Computed values

When the aqueous oxidation of the Si-Si bond of SiH2(OH)-Si(SiH3)(GeH3)2 (a cluster model of SiGe) by HO2⁻ (3 further explicit waters, etchant at 1 mol/L, multistep oxidation) is calculated with LC-ωPBE-D3(BJ)/SMD//B3LYP-D4 (remark: this method missed its lab check), the G<sub>rel</sub> of the reactant complex (RC) at 25 °C, with the infinitely separated reactants set to zero is -3.4 kJ mol⁻¹, the Gibbs energy of activation Δ‡G for TS1 measured from the isolated reactants (formation of the Si-O bond, 25 °C) is 28.4 kJ mol⁻¹, the Gibbs free energy of the intermediate (adduct) relative to the separated reactants at 25 °C is 1.8 kJ mol⁻¹, the Gibbs free energy of TS2 (Si–O formation, Si–Si and O–O cleavage, H transfer) relative to the separated reactants at 25 °C is 51.3 kJ mol⁻¹ and the relative Gibbs energy of the post-reaction complex (25 °C, separated reactants as zero) is -501.7 kJ mol⁻¹. We ran PBE0-D3(BJ)/SMD//B3LYP-D4 on the reaction Si(GeH<sub>3</sub>)<sub>3</sub>-H + F⁻ (Si-H cleavage, aqueous, SiGe cluster model) (3 further explicit waters, etchant at 1 mol/L, associative path) (remark: this method missed its lab check) and found that its G<sub>rel</sub> of the reactant complex (RC) at 25 °C, with the infinitely separated reactants set to zero is 30.0 kJ mol⁻¹, its Gibbs energy of activation Δ‡G for TS1 measured from the isolated reactants (formation of the Si-F bond, 25 °C) is 76.3 kJ mol⁻¹, its Gibbs free energy of the intermediate (adduct) relative to the separated reactants at 25 °C is 59.8 kJ mol⁻¹, its Gibbs free energy of TS2 (Si–H bond cleavage with H transfer) relative to the separated reactants at 25 °C is 121.2 kJ mol⁻¹ and its relative Gibbs energy of the post-reaction complex (25 °C, separated reactants as zero) is 11.5 kJ mol⁻¹. When the Si–O bond-breaking reaction of HF with the aluminum silicate cluster Si(OH)<sub>3</sub>-OAl(OH)<sub>2</sub>(H<sub>2</sub>O) in water (3 further explicit waters, etchant at 1 mol/L, associative path) is calculated with LC-ωPBE-D3(BJ)/SMD//B3LYP-D4 (remark: this method missed its lab check; includes the metal's uptake of water; the metal may hold too few waters; forms with a further bridge, which can be much lower, were left out), the G<sub>rel</sub> of the reactant complex (RC) at 25 °C, with the infinitely separated reactants set to zero is -18.2 kJ mol⁻¹, the ΔG(separated reactants → TS1) for Si-F formation with 2 H transfers at 25 °C is 43.6 kJ mol⁻¹, the ΔG of the first intermediate (adduct) vs. separated reactants at 25 °C is 34.9 kJ mol⁻¹, the Gibbs free energy of the second intermediate (adduct) relative to the separated reactants at 25 °C is 15.5 kJ mol⁻¹, the G(TS3, H transfer) − G(isolated reactants) at 25 °C is 27.7 kJ mol⁻¹ and the Gibbs energy ΔG at 25 °C of the third intermediate (an adduct) referenced to infinitely separated reactants is 24.3 kJ mol⁻¹. We ran DLPNO-CCSD(T)/CBS//B3LYP-D4 plus ωB97M-V/SMD solvation on the HF-promoted aqueous hydrolysis of SiH<sub>3</sub>-Br at the Si-Br bond (3 further explicit waters, etchant at 1 mol/L, associative path) (remark: this method missed its lab check) and found that its G<sub>rel</sub> of the reactant complex (RC) at 25 °C, with the infinitely separated reactants set to zero is 31.8 kJ mol⁻¹, its Gibbs free energy of the intermediate (adduct) relative to the separated reactants at 25 °C is 23.2 kJ mol⁻¹, its ΔG(separated reactants → TS2) for Si–Br bond cleavage with 2 transfers of H at 25 °C is 30.2 kJ mol⁻¹ and its relative Gibbs energy of the post-reaction complex (25 °C, separated reactants as zero) is -1.3 kJ mol⁻¹. We ran PBE0-D3(BJ)/SMD//B3LYP-D4 on the aqueous cleavage of the Si-O bond of Si(OH)3-OAs(OH)2 (a cluster model of arsenic-doped oxide) by water (3 further explicit waters, in pure water, associative path) (remark: this method missed its lab check) and found that its G<sub>rel</sub> of the reactant complex (RC) at 25 °C, with the infinitely separated reactants set to zero is 0.8 kJ mol⁻¹, its Gibbs energy of activation Δ‡G for TS1 measured from the isolated reactants (formation of the Si-O bond, 25 °C) is 55.1 kJ mol⁻¹, its ΔG of the first intermediate (adduct) vs. separated reactants at 25 °C is 50.0 kJ mol⁻¹, its Gibbs free energy of the second intermediate (adduct) relative to the separated reactants at 25 °C is 70.1 kJ mol⁻¹, its free energy of the third transition state (Si-O bond breaking with hydrogen transfer) with respect to the isolated reactants at 25 °C is 72.8 kJ mol⁻¹ and its relative Gibbs energy of the post-reaction complex (25 °C, separated reactants as zero) is 5.4 kJ mol⁻¹. We ran LC-ωPBE-D3(BJ)/SMD//B3LYP-D4 on the aqueous cleavage of the Si-H bond of Si(SiH3)3-H (a cluster model of silicon) by HF with HCl (3 further explicit waters, etchant at 1 mol/L, its parts already together, direct path with no adduct) (remark: this method missed its lab check) and found that its G<sub>rel</sub> of the reactant complex (RC) at 25 °C, with the infinitely separated reactants set to zero is 26.9 kJ mol⁻¹, its ΔG‡ vs. separated reactants (Si–F formation, Si–H cleavage, 2 H transfers, 25 °C) is 99.7 kJ mol⁻¹ and its relative Gibbs energy of the post-reaction complex (25 °C, separated reactants as zero) is -32.7 kJ mol⁻¹. When water-induced Si–Cl scission in SiH<sub>3</sub>-Cl under aqueous conditions (3 further explicit waters, in pure water, associative path) is calculated with PBE0-D3(BJ)/SMD//B3LYP-D4 (remark: this method missed its lab check), the G<sub>rel</sub> of the reactant complex (RC) at 25 °C, with the infinitely separated reactants set to zero is 18.7 kJ mol⁻¹, the Gibbs free energy of the intermediate (adduct) relative to the separated reactants at 25 °C is 13.2 kJ mol⁻¹, the Gibbs free energy of TS2 (Si–Cl bond cleavage with H transfer) relative to the separated reactants at 25 °C is 17.8 kJ mol⁻¹ and the relative Gibbs energy of the post-reaction complex (25 °C, separated reactants as zero) is -8.9 kJ mol⁻¹. When the aqueous cleavage of the Zn-O bond of Zn(OH)(H2O)2-OZn(OH)(H2O)2 (a cluster model of an oxide of In, Ga, Zn or Sn, such as IGZO or ITO) by H2PO4⁻ (3 further explicit waters, etchant at 1 mol/L, a path on which the metal first binds the new group) is calculated with r2SCAN-D4/SMD//B3LYP-D4 (remark: this method missed its lab check; includes the metal's uptake of water; the metal may hold too few waters; forms with a further bridge, which can be much lower, were left out), the G<sub>rel</sub> of the reactant complex (RC) at 25 °C, with the infinitely separated reactants set to zero is -37.0 kJ mol⁻¹, the Gibbs energy of activation Δ‡G for TS1 measured from the isolated reactants (formation of the Zn-O bond, 25 °C) is -23.5 kJ mol⁻¹, the relative Gibbs energy of intermediate 1 (bond intact, new group other than H2O on the metal center, 25 °C, separated reactants = 0) is -50.9 kJ mol⁻¹, the ΔG(separated reactants → Int2) at 25 °C, with the bond still intact and a new ligand other than water on the metal is -48.3 kJ mol⁻¹, the TS3 free energy vs. free reactants (Zn-O bond rupture, 25 °C) is -23.8 kJ mol⁻¹ and the relative Gibbs energy of the post-reaction complex (25 °C, separated reactants as zero) is -43.6 kJ mol⁻¹. When HF<sub>2</sub>⁻-mediated Si–N bond breaking in the Si(NH<sub>2</sub>)<sub>3</sub>-NH<sub>2</sub> cluster model of silicon nitride in water (3 further explicit waters, etchant at 1 mol/L, associative path) is calculated with DLPNO-CCSD(T)/CBS//B3LYP-D4 plus ωB97M-V/SMD solvation (remark: this method missed its lab check), the G<sub>rel</sub> of the reactant complex (RC) at 25 °C, with the infinitely separated reactants set to zero is 24.7 kJ mol⁻¹, the Gibbs energy of activation Δ‡G for TS1 measured from the isolated reactants (formation of the Si-F bond, 25 °C) is 38.1 kJ mol⁻¹, the ΔG of the first intermediate (adduct) vs. separated reactants at 25 °C is -23.3 kJ mol⁻¹, the Gibbs free energy of the second intermediate (adduct) relative to the separated reactants at 25 °C is -23.2 kJ mol⁻¹, the Gibbs free energy change ΔG on going from the separated reactants to the second TS (Si–N scission) at 25 °C is 1.0 kJ mol⁻¹ and the relative Gibbs energy of the post-reaction complex (25 °C, separated reactants as zero) is -64.7 kJ mol⁻¹. When the aqueous cleavage of the Si-O bond of Si(OSi(OH)3)F2-OSi(OH)3 (a cluster model of SiO2) by F⁻ (3 further explicit waters, etchant at 1 mol/L, associative path) is calculated with ωB97M-V/SMD//B3LYP-D4 (remark: this method missed its lab check), the G<sub>rel</sub> of the reactant complex (RC) at 25 °C, with the infinitely separated reactants set to zero is -8.3 kJ mol⁻¹, the Gibbs energy of activation Δ‡G for TS1 measured from the isolated reactants (formation of the Si-F bond, 25 °C) is 2.0 kJ mol⁻¹, the ΔG of the first intermediate (adduct) vs. separated reactants at 25 °C is -15.2 kJ mol⁻¹, the G(TS2) − ΣG(isolated reactants) for the Si–O bond-forming step at 25 °C is 7.9 kJ mol⁻¹, the Gibbs free energy of the second intermediate (adduct) relative to the separated reactants at 25 °C is 0.4 kJ mol⁻¹ and the ΔG(TS3, 2 H transfers) vs. separated reactants at 25 °C is 33.0 kJ mol⁻¹. When the aqueous etch step in which H2O, aided by the F⁻ ion, breaks the Si-O bond of the SiO<sub>2</sub> model cluster SiF<sub>3</sub>-OSi(OH)<sub>3</sub> (3 further explicit waters, etchant at 1 mol/L, associative path) is calculated with LC-ωPBE-D3(BJ)/SMD//B3LYP-D4 (remark: this method missed its lab check), the G<sub>rel</sub> of the reactant complex (RC) at 25 °C, with the infinitely separated reactants set to zero is 9.1 kJ mol⁻¹, the ΔG(separated reactants → TS1) for Si-O formation with 2 H transfers at 25 °C is 30.8 kJ mol⁻¹, the Gibbs free energy of the intermediate (adduct) relative to the separated reactants at 25 °C is -26.8 kJ mol⁻¹ and the relative Gibbs energy of the post-reaction complex (25 °C, separated reactants as zero) is -18.0 kJ mol⁻¹. We ran DLPNO-CCSD(T)/CBS//B3LYP-D4 plus ωB97M-V/SMD solvation on the aqueous cleavage of the Si-H bond of Si(SiH3)(PH2)(OH)-H (a cluster model of silicon with phosphorus) by water (3 further explicit waters, in pure water, associative path) (remark: this method missed its lab check) and found that its G<sub>rel</sub> of the reactant complex (RC) at 25 °C, with the infinitely separated reactants set to zero is 14.7 kJ mol⁻¹, its Gibbs free energy of the intermediate (adduct) relative to the separated reactants at 25 °C is 92.1 kJ mol⁻¹, its Gibbs free energy of TS2 (Si–H bond cleavage with H transfer) relative to the separated reactants at 25 °C is 110.7 kJ mol⁻¹ and its relative Gibbs energy of the post-reaction complex (25 °C, separated reactants as zero) is -62.6 kJ mol⁻¹. When the aqueous cleavage of the Si-N bond of Si(NH2)(OH)2-NHSiH3 (a cluster model of silicon nitride) by F⁻ (3 further explicit waters, etchant at 1 mol/L, associative path) is calculated with ωB97M-V/C-PCM//B3LYP-D4 (remark: this method missed its lab check), the G<sub>rel</sub> of the reactant complex (RC) at 25 °C, with the infinitely separated reactants set to zero is 14.9 kJ mol⁻¹, the Gibbs energy of activation Δ‡G for TS1 measured from the isolated reactants (formation of the Si-F bond, 25 °C) is 43.6 kJ mol⁻¹, the ΔG of the first intermediate (adduct) vs. separated reactants at 25 °C is 26.9 kJ mol⁻¹, the Gibbs free energy of the second transition state (H transfer) relative to the separated reactants at 25 °C is 66.7 kJ mol⁻¹, the Gibbs free energy of the second intermediate (adduct) relative to the separated reactants at 25 °C is 60.5 kJ mol⁻¹ and the G(TS3, H transfer) − G(isolated reactants) at 25 °C is 62.9 kJ mol⁻¹. We ran r2SCAN-D4/SMD//B3LYP-D4 on H<sub>3</sub>O⁺-assisted cleavage of the Ge–O bond by HF in water for the GeF<sub>3</sub>-OGe(OH)<sub>3</sub> cluster model of GeO<sub>2</sub> (3 further explicit waters, etchant at 1 mol/L, its parts already together, associative path) (remark: this method missed its lab check) and found that its G<sub>rel</sub> of the reactant complex (RC) at 25 °C, with the infinitely separated reactants set to zero is 25.7 kJ mol⁻¹, its ΔG of the first intermediate (adduct) vs. separated reactants at 25 °C is -10.9 kJ mol⁻¹, its ΔG‡ of TS2 (Ge–F bond making with H transfer, 25 °C) measured from the separated reactants is 10.9 kJ mol⁻¹, its Gibbs free energy of the second intermediate (adduct) relative to the separated reactants at 25 °C is -44.7 kJ mol⁻¹, its Gibbs energy ΔG at 25 °C of the third intermediate (an adduct) referenced to infinitely separated reactants is -39.9 kJ mol⁻¹ and its G(TS4) − G(separated reactants) for Ge–O cleavage with H transfer at 25 °C is -5.4 kJ mol⁻¹. When Si–Si backbond rupture by HF<sub>2</sub>⁻ in an aqueous medium at a Si(100) site modeled as SiH(OH)-Si on an edge of a Si10 cage with H termination (3 further explicit waters, etchant at 1 mol/L, associative path) is calculated with ωB97M-V/SMD//B3LYP-D4 (remark: this method missed its lab check), the G<sub>rel</sub> of the reactant complex (RC) at 25 °C, with the infinitely separated reactants set to zero is 18.0 kJ mol⁻¹, the ΔG(separated reactants → TS1) for Si-F formation with 2 H transfers at 25 °C is 51.0 kJ mol⁻¹, the ΔG of the first intermediate (adduct) vs. separated reactants at 25 °C is 34.6 kJ mol⁻¹, the Gibbs energy of the 2nd intermediate with respect to the infinitely separated reactants at 25 °C (bond ruptured, new group attached to the centre) is 35.9 kJ mol⁻¹, the G(TS3, H transfer) − G(isolated reactants) at 25 °C is 49.3 kJ mol⁻¹ and the relative Gibbs energy of the post-reaction complex (25 °C, separated reactants as zero) is -90.3 kJ mol⁻¹. When NH<sub>2</sub>O⁻-mediated Si–N bond breaking in the Si(NH<sub>2</sub>)<sub>3</sub>-NH<sub>2</sub> cluster model of silicon nitride in water (3 further explicit waters, etchant at 1 mol/L, associative path) is calculated with DLPNO-CCSD(T)/CBS//B3LYP-D4 plus ωB97M-V/SMD solvation (remark: this method missed its lab check), the G<sub>rel</sub> of the reactant complex (RC) at 25 °C, with the infinitely separated reactants set to zero is 23.2 kJ mol⁻¹, the Gibbs energy of activation Δ‡G for TS1 measured from the isolated reactants (formation of the Si-O bond, 25 °C) is 55.5 kJ mol⁻¹, the ΔG of the first intermediate (adduct) vs. separated reactants at 25 °C is 37.3 kJ mol⁻¹, the Gibbs free energy of the second transition state (H transfer) relative to the separated reactants at 25 °C is 39.7 kJ mol⁻¹, the Gibbs free energy of the second intermediate (adduct) relative to the separated reactants at 25 °C is 17.6 kJ mol⁻¹ and the TS3 free energy vs. free reactants (Si-N bond rupture, 25 °C) is 32.5 kJ mol⁻¹. We ran PBE0-D3(BJ)/SMD//B3LYP-D4 on aqueous-phase Si–Si bond scission by water (aided by H<sub>3</sub>PO<sub>4</sub>) in the Si(SiH<sub>3</sub>)F<sub>2</sub>-SiH<sub>3</sub> cluster model of Si (3 further explicit waters, etchant at 1 mol/L, associative path) (remark: this method missed its lab check) and found that its G<sub>rel</sub> of the reactant complex (RC) at 25 °C, with the infinitely separated reactants set to zero is 16.4 kJ mol⁻¹, its Gibbs free energy of the first transition state (Si-O bond formation and H transfer) relative to the separated reactants at 25 °C is 55.9 kJ mol⁻¹, its Gibbs free energy of the intermediate (adduct) relative to the separated reactants at 25 °C is 36.3 kJ mol⁻¹, its ΔG(TS2) vs. separated reactants (Si–Si cleavage, 2 H transfers, 25 °C) is 84.8 kJ mol⁻¹ and its relative Gibbs energy of the post-reaction complex (25 °C, separated reactants as zero) is -77.9 kJ mol⁻¹. When the aqueous cleavage of the In-O bond of In(OH)2(H2O)-OZn(OH)(H2O)2 (a cluster model of an oxide of In, Ga, Zn or Sn, such as IGZO or ITO) by F⁻ (3 further explicit waters, etchant at 1 mol/L, a path on which the metal first binds the new group) is calculated with r2SCAN-D4/SMD//B3LYP-D4 (remark: this method missed its lab check; includes the metal's uptake of water; the metal may hold too few waters; forms with a further bridge, which can be much lower, were left out), the G<sub>rel</sub> of the reactant complex (RC) at 25 °C, with the infinitely separated reactants set to zero is -15.8 kJ mol⁻¹, the Gibbs energy of activation Δ‡G for TS1 measured from the isolated reactants (formation of the In-F bond, 25 °C) is 11.3 kJ mol⁻¹, the ΔG of the intermediate vs. separated reactants (bond intact, new ligand other than H2O on the metal, 25 °C) is -18.1 kJ mol⁻¹, the Gibbs free energy change ΔG on going from the separated reactants to the second TS (In–O scission) at 25 °C is 20.3 kJ mol⁻¹ and the relative Gibbs energy of the post-reaction complex (25 °C, separated reactants as zero) is -10.8 kJ mol⁻¹. When the aqueous cleavage of the Al-O bond of [Al(OH)(H2O)4-OH2]²⁺ by water (3 further explicit waters, in pure water, water exchange) is calculated with ωB97M-V/SMD//B3LYP-D4 (remark: this method missed its lab check; continuum solvation is poor at so high a charge), the G<sub>rel</sub> of the reactant complex (RC) at 25 °C, with the infinitely separated reactants set to zero is -18.7 kJ mol⁻¹, the ΔG‡ (Al–O cleavage, 25 °C, vs. separated reactants) is 12.9 kJ mol⁻¹ and the relative Gibbs energy of the post-reaction complex (25 °C, separated reactants as zero) is -20.6 kJ mol⁻¹. When the aqueous cleavage of the Si-O bond of Si((CH2)3NH2)(OH)2-OSiH3 (a cluster model of a low-k film or a silane's monolayer) by HF (3 further explicit waters, etchant at 1 mol/L, associative path) is calculated with LC-ωPBE-D3(BJ)/SMD//B3LYP-D4 (remark: this method missed its lab check), the G<sub>rel</sub> of the reactant complex (RC) at 25 °C, with the infinitely separated reactants set to zero is -25.7 kJ mol⁻¹, the Gibbs energy of activation Δ‡G for TS1 measured from the isolated reactants (formation of the Si-F bond, 25 °C) is 19.2 kJ mol⁻¹, the Gibbs free energy of the intermediate (adduct) relative to the separated reactants at 25 °C is 13.2 kJ mol⁻¹, the Gibbs free energy change ΔG on going from the separated reactants to the second TS (Si–O scission) at 25 °C is 32.3 kJ mol⁻¹ and the relative Gibbs energy of the post-reaction complex (25 °C, separated reactants as zero) is 3.5 kJ mol⁻¹. We ran ωB97M-V/C-PCM//B3LYP-D4 on HCl-induced Ga–O bond scission in Ga(OH)<sub>2</sub>(H<sub>2</sub>O)-OSi(OH)<sub>3</sub> (a cluster representing gallium silicate) in water (3 further explicit waters, etchant at 1 mol/L, its parts already together, a path on which the metal first binds the new group) (remark: this method missed its lab check; includes the metal's uptake of water; the metal may hold too few waters; forms with a further bridge, which can be much lower, were left out) and found that its G<sub>rel</sub> of the reactant complex (RC) at 25 °C, with the infinitely separated reactants set to zero is -27.0 kJ mol⁻¹, its Gibbs energy of activation Δ‡G for TS1 measured from the isolated reactants (formation of the Ga-Cl bond, 25 °C) is -31.7 kJ mol⁻¹, its relative Gibbs energy of intermediate 1 (bond intact, new group other than H2O on the metal center, 25 °C, separated reactants = 0) is -59.5 kJ mol⁻¹, its ΔG(separated reactants → Int2) at 25 °C, with the bond still intact and a new ligand other than water on the metal is -34.7 kJ mol⁻¹, its TS3 free energy vs. free reactants (Ga-O bond rupture, 25 °C) is -29.7 kJ mol⁻¹ and its relative Gibbs energy of the post-reaction complex (25 °C, separated reactants as zero) is -44.7 kJ mol⁻¹. We ran LC-ωPBE-D3(BJ)/SMD//B3LYP-D4 on ethylenediamine-assisted hydrolysis of the Si–C bond in the low-k organosilicate cluster model Si(OSiH<sub>3</sub>)<sub>3</sub>–CH<sub>3</sub> in aqueous solution (3 further explicit waters, etchant at 1 mol/L, associative path) (remark: this method missed its lab check) and found that its G<sub>rel</sub> of the reactant complex (RC) at 25 °C, with the infinitely separated reactants set to zero is 28.2 kJ mol⁻¹, its Gibbs free energy of the first transition state (Si-O bond formation and H transfer) relative to the separated reactants at 25 °C is 73.3 kJ mol⁻¹, its Gibbs free energy of the intermediate (adduct) relative to the separated reactants at 25 °C is 49.0 kJ mol⁻¹, its relative free energy of TS2 at 25 °C (Si-C cleavage and H transfer, separated reactants taken as zero) is 160.5 kJ mol⁻¹ and its relative Gibbs energy of the post-reaction complex (25 °C, separated reactants as zero) is -74.3 kJ mol⁻¹. When the aqueous cleavage of the Si-O bond of Si(CH3)3-OSiH3 (a cluster model of a low-k organosilicate) by water (helped by H2SO4) (3 further explicit waters, etchant at 1 mol/L, its parts already together, associative path) is calculated with ωB97M-V/C-PCM//B3LYP-D4 (remark: this method missed its lab check), the G<sub>rel</sub> of the reactant complex (RC) at 25 °C, with the infinitely separated reactants set to zero is 20.5 kJ mol⁻¹, the Gibbs free energy of the first transition state (Si-O bond formation and H transfer) relative to the separated reactants at 25 °C is 86.2 kJ mol⁻¹, the Gibbs free energy of the intermediate (adduct) relative to the separated reactants at 25 °C is 82.0 kJ mol⁻¹, the Gibbs free energy of TS2 (Si–O bond cleavage with H transfer) relative to the separated reactants at 25 °C is 82.5 kJ mol⁻¹ and the relative Gibbs energy of the post-reaction complex (25 °C, separated reactants as zero) is 35.5 kJ mol⁻¹. We ran ωB97M-V/C-PCM//B3LYP-D4 on the aqueous oxidation of the Ge-Ge bond of GeH2(OH)-GeH3 (a cluster model of germanium) by H2O2 (3 further explicit waters, etchant at 1 mol/L, multistep oxidation) (remark: this method missed its lab check) and found that its G<sub>rel</sub> of the reactant complex (RC) at 25 °C, with the infinitely separated reactants set to zero is 22.0 kJ mol⁻¹, its Gibbs free energy of the intermediate (adduct) relative to the separated reactants at 25 °C is 102.8 kJ mol⁻¹, its TS2 free energy at 25 °C referenced to infinitely separated reactants (Ge-O bond making, Ge-Ge and O-O bond breaking) is 151.5 kJ mol⁻¹ and its relative Gibbs energy of the post-reaction complex (25 °C, separated reactants as zero) is -353.6 kJ mol⁻¹. We ran ωB97M-V/C-PCM//B3LYP-D4 on the aqueous cleavage of the Si-O bond of Si(OSiH3)F2-OSiH3 (a cluster model of SiO2) by HF with HCl (3 further explicit waters, etchant at 1 mol/L, its parts already together, associative path) (remark: this method missed its lab check) and found that its G<sub>rel</sub> of the reactant complex (RC) at 25 °C, with the infinitely separated reactants set to zero is 31.2 kJ mol⁻¹, its Gibbs free energy of the first transition state (Si-F bond formation and H transfer) relative to the separated reactants at 25 °C is 61.0 kJ mol⁻¹, its ΔG of the first intermediate (adduct) vs. separated reactants at 25 °C is 51.2 kJ mol⁻¹, its Gibbs free energy of the second transition state (H transfer) relative to the separated reactants at 25 °C is 53.8 kJ mol⁻¹, its Gibbs free energy of the second intermediate (adduct) relative to the separated reactants at 25 °C is 40.3 kJ mol⁻¹ and its TS3 free energy vs. free reactants (Si-O bond rupture, 25 °C) is 53.6 kJ mol⁻¹. We ran r2SCAN-D4/SMD//B3LYP-D4 on the aqueous cleavage of the Si-H bond of SiH(SiH3)2-H (a cluster model of silicon) by OH⁻ (4 further explicit waters, etchant at 1 mol/L, associative path) (remark: this method missed its lab check) and found that its G<sub>rel</sub> of the reactant complex (RC) at 25 °C, with the infinitely separated reactants set to zero is 28.7 kJ mol⁻¹, its Gibbs energy of activation Δ‡G for TS1 measured from the isolated reactants (formation of the Si-O bond, 25 °C) is 47.6 kJ mol⁻¹, its ΔG of the first intermediate (adduct) vs. separated reactants at 25 °C is 40.8 kJ mol⁻¹, its Gibbs free energy change ΔG on going from the separated reactants to the second TS (Si–H scission) at 25 °C is 65.0 kJ mol⁻¹, its Gibbs energy of the 2nd intermediate with respect to the infinitely separated reactants at 25 °C (bond ruptured, new group attached to the centre) is 50.4 kJ mol⁻¹ and its relative Gibbs energy of the post-reaction complex (25 °C, separated reactants as zero) is -59.2 kJ mol⁻¹. When the aqueous reaction of water with the GaN model cluster GaCl<sub>2</sub>(H<sub>2</sub>O)-NH<sub>2</sub> that breaks the Ga–N bond (3 further explicit waters, in pure water, hydrolysis) is calculated with LC-ωPBE-D3(BJ)/SMD//B3LYP-D4 (remark: this method missed its lab check; includes the metal's uptake of water; the metal may hold too few waters), the G<sub>rel</sub> of the reactant complex (RC) at 25 °C, with the infinitely separated reactants set to zero is 15.5 kJ mol⁻¹, the ΔG‡ (Ga–N cleavage, 25 °C, vs. separated reactants) is 54.3 kJ mol⁻¹ and the relative Gibbs energy of the post-reaction complex (25 °C, separated reactants as zero) is 5.6 kJ mol⁻¹. We ran DLPNO-CCSD(T)/CBS//B3LYP-D4 plus ωB97M-V/SMD solvation on Si–O bond cleavage in Si(OH)<sub>3</sub>-OSiH<sub>3</sub> (a cluster model of SiO<sub>2</sub>) by HF in aqueous solution (3 further explicit waters, etchant at 1 mol/L, associative path) (remark: this method missed its lab check) and found that its G<sub>rel</sub> of the reactant complex (RC) at 25 °C, with the infinitely separated reactants set to zero is 22.3 kJ mol⁻¹, its ΔG(separated reactants → TS1) for Si-F formation with 2 H transfers at 25 °C is 66.8 kJ mol⁻¹, its ΔG of the first intermediate (adduct) vs. separated reactants at 25 °C is 42.7 kJ mol⁻¹, its Gibbs free energy of the second intermediate (adduct) relative to the separated reactants at 25 °C is 45.6 kJ mol⁻¹ and its relative Gibbs energy of the post-reaction complex (25 °C, separated reactants as zero) is 10.1 kJ mol⁻¹. We ran PBE0-D3(BJ)/SMD//B3LYP-D4 on H<sub>2</sub>PO<sub>4</sub>⁻ attack on a Si(OH)<sub>3</sub>-OSi(OH)<sub>3</sub> cluster representing SiO<sub>2</sub> with Si–O bond rupture in aqueous medium (3 further explicit waters, etchant at 1 mol/L, associative path) (remark: this method missed its lab check) and found that its G<sub>rel</sub> of the reactant complex (RC) at 25 °C, with the infinitely separated reactants set to zero is -19.2 kJ mol⁻¹, its Gibbs energy of activation Δ‡G for TS1 measured from the isolated reactants (formation of the Si-O bond, 25 °C) is 40.5 kJ mol⁻¹, its Gibbs free energy of the intermediate (adduct) relative to the separated reactants at 25 °C is 31.3 kJ mol⁻¹, its Gibbs free energy of TS2 (Si–O bond cleavage with H transfer) relative to the separated reactants at 25 °C is 49.3 kJ mol⁻¹ and its relative Gibbs energy of the post-reaction complex (25 °C, separated reactants as zero) is -13.3 kJ mol⁻¹. We ran PBE0-D3(BJ)/SMD//B3LYP-D4 on the aqueous oxidation of the Ge-Si bond of Ge(SiH3)(OH)2-SiH3 (a cluster model of SiGe) by ClO⁻ (3 further explicit waters, etchant at 1 mol/L, multistep oxidation) (remark: this method missed its lab check) and found that its G<sub>rel</sub> of the reactant complex (RC) at 25 °C, with the infinitely separated reactants set to zero is 15.9 kJ mol⁻¹, its Gibbs energy of activation Δ‡G for TS1 measured from the isolated reactants (formation of the Si-O bond, 25 °C) is 37.3 kJ mol⁻¹, its Gibbs free energy of the intermediate (bond intact) relative to the separated reactants at 25 °C is 32.1 kJ mol⁻¹, its Gibbs energy of the second transition state relative to the separated reactants (Ge-O forms, Ge-Si breaks and O-Cl breaks, 25 °C) is 32.5 kJ/mol and its relative Gibbs energy of the post-reaction complex (25 °C, separated reactants as zero) is -404.3 kJ mol⁻¹. When OH⁻ attack on an Y(OH)<sub>2</sub>(H<sub>2</sub>O)-OY(OH)<sub>2</sub>(H<sub>2</sub>O) cluster representing Y<sub>2</sub>O<sub>3</sub> with Y–O bond rupture in aqueous medium (3 further explicit waters, etchant at 1 mol/L, hydrolysis) is calculated with ωB97M-V/C-PCM//B3LYP-D4 (remark: this method missed its lab check; includes the metal's uptake of water; the metal may hold too few waters; forms with a further bridge, which can be much lower, were left out), the G<sub>rel</sub> of the reactant complex (RC) at 25 °C, with the infinitely separated reactants set to zero is -133.9 kJ mol⁻¹, the ΔG‡ (Y–O cleavage, 25 °C, vs. separated reactants) is -84.0 kJ mol⁻¹ and the relative Gibbs energy of the post-reaction complex (25 °C, separated reactants as zero) is -86.8 kJ mol⁻¹. When HF<sub>2</sub>⁻ attack on GeH<sub>3</sub>-OH in aqueous solution with Ge–O bond cleavage (3 further explicit waters, etchant at 1 mol/L, associative path) is calculated with r2SCAN-D4/SMD//B3LYP-D4 (remark: this method missed its lab check), the G<sub>rel</sub> of the reactant complex (RC) at 25 °C, with the infinitely separated reactants set to zero is 13.4 kJ mol⁻¹, the Gibbs free energy of the intermediate (adduct) relative to the separated reactants at 25 °C is 18.6 kJ mol⁻¹ and the relative Gibbs energy of the post-reaction complex (25 °C, separated reactants as zero) is 7.9 kJ mol⁻¹.